Computed values

PbSiCSn in Pmm2, No. 25, -1% uniaxial deformation along [010] | r2SCAN+rVV10 | density of states within about 0.2 eV of the Fermi level 0.243 states/eV per atom | mean Fermi velocity 9.564 10⁵ m/s
Sr2SnNbO6 in P4/mmm | DFT-LDA | density of states within about 0.2 eV of the Fermi level 0.329 states/eV per atom
AlMoN2 in P-3m1, No. 164 | DFT (PBEsol) | density of states within about 0.2 eV of the Fermi level 0.278 states/eV per atom | mean Fermi velocity 6.556 10⁵ m/s
Mn2Al2PbGe in P4mm | MS2 | density of states within about 0.2 eV of the Fermi level 0.304 states/eV per atom | spin polarisation near the Fermi level -52.12 % | largest spin moment on one atom 1.826 μB
WVS3Se in P3m1, No. 156, +1.6% equibiaxial strain in (0001) | PBE+D3(BJ) | density of states within about 0.2 eV of the Fermi level 0.245 states/eV per atom | spin polarisation near the Fermi level -41.67 % | largest spin moment on one atom 0.681 μB | energy relative to the unstrained cell 6.915 meV/atom | mean in-plane stress, positive in tension 3.805 GPa
CoAlCu2 in P4mm | DFT (PBE) | density of states within about 0.2 eV of the Fermi level 0.516 states/eV per atom | mean Fermi velocity 3.548 10⁵ m/s | spin polarisation near the Fermi level 10.28 % | largest spin moment on one atom 0.175 μB
PtPd2NiSi4 in P4mm, -1.2% biaxial strain in the (001) plane | PW91 (remark: doubtful: the k-mesh, or the interpolation on it, may be too coarse) | density of states within about 0.2 eV of the Fermi level 0.270 states/eV per atom
NaCl-type thulium mononitride | WC | density of states within about 0.2 eV of the Fermi level 2.312 states/eV per atom | mean Fermi velocity 0.953 10⁵ m/s | spin polarisation near the Fermi level -98.32 % | largest spin moment on one atom 1.820 μB